Simulation summary

Calculations on Ba3 Hf1 Nb2 O9 (space group P4/mmm) with SCAN yield a N(E) within ~0.4 eV of E_F of 0.174 states/eV per atom. Calculations on Ni5 Pd1 (space group P-3m1) with PBE yield a N(E) within ~0.4 eV of E_F of 1.607 states/eV per atom, an electron spin polarization in an energy window around E_F of -68.76 % and a highest spin moment of any atom of 0.738 Bohr magnetons.